DFT results

crystal; method; remark; lg(k_upper / s⁻¹) at 300 °C, 100 Pa of N2
gas-phase reaction cyclo[CH2CH2CHCHCHCHCHCH] → cyclo[CH2CHCHCHCHCHCHCH] + H; a collision-limit estimate on ωB97M(2)//PBE0-D3(BJ) with Lindemann falloff; not checked against measurements; -5.7